Simulation summary

When Hg2TaNbO6 (Ima2) is calculated with DFT (r2SCAN), the magnetic moment per atom is 0.0 μ_B/atom. When WReB4 (Pmm2) is calculated with DFT (r2SCAN), the magnetic moment per atom is 0.0 μ_B/atom.